{"formula": "intermetallic TiMoAl6", "sg": "P4/mmm", "case": "under uniaxial strain of +2% in the [001] direction", "xc": "GGA-PBE", "mean transverse strain [%]": -0.308}